## H-terminated Si(001)-(2×1), reaction SiH3CH3(g) + H* → SiH2CH3* + H2(g) (exchange with a surface group; the two bonds swap partners) at a surface Si atom, in-plane supercell area of 2.36 nm²
HSE06-D3(BJ)//r2SCAN+rVV10 with a CCSD(T) cluster correction results
remark: not checked against measurements
reactant Ead (negative for exothermic adsorption): -0.31 eV
ΔE_rxn (separated reactants → separated products): -0.20 eV
ΔE (separated reactants → adsorbed products, before desorption): -0.26 eV
E_des of the gas-phase product: 0.05 eV